At the r2SCAN level, the (310) face of Ni2B (dinickel boride) in Cmce (spin-restricted) shows a WF of 4.9 eV. According to r2SCAN, CaPdAl6 in P4/mmm has a net magnetization of 0.0 Bohr magnetons per atom. At the a learned potential, on a structure that the potential relaxed and DFT didn't level, PdSbAs in Pnma shows a MLIP-relaxed volume (no DFT relaxation) of 21.41 Å³/atom, a MLIP formation energy (MLIP-relaxed structure, no DFT relaxation) of -0.258 eV atom⁻¹ and an energy relative to competing phases from a machine-learning potential, on a geometry optimized with the potential but not with DFT of 146 meV/atom. According to r2SCAN, Nb3P2N2 in P-6m2 has a net magnetization of 0.0 Bohr magnetons per atom. At the r²SCAN+U+rVV10 level, the (001) face of CuSiO3 (copper(II) metasilicate) in Pmma shows a valence band maximum below the vacuum level of 6.8 eV. At the r2SCAN level, LaPd2Ge2 in I4/mmm shows a formation enthalpy of -0.9 eV atom⁻¹. According to r2SCAN, the (210) surface of LiRuAl2 in Fm-3m has a surface energy of 1.7 J/m². At the r²SCAN+rVV10 level, CsSnI3 (caesium tin iodide) in P4/mbm shows an incompressibility of 19 GPa. According to r2SCAN, MoNi12Zn3 in P4/mmm has a formation enthalpy of -0.1 eV atom⁻¹. At the DD-r²SCANH with spin-orbit coupling level, TiNa2TeO6 in R3 shows a lowest direct band-to-band transition energy minus band gap in DD-r2SCANH of 0.06 eV. According to PBEsol, Sc3SbTe in Pnma has a shear elastic modulus of 34 GPa and an E-modulus of 89 GPa. At the r2SCAN level, the (12-31) face of Sn2Ga3Ba3SbO14 in P321 shows a surface energy of 1.0 J/m².